Calculated properties

ferroelectric LiNbO3, Na at the Nb position by DD-RSH-CAM → shortest Na–O separation, defect charge +2 2.15 angstrom, off-center displacement of Na (charge state +2) 0.56 angstrom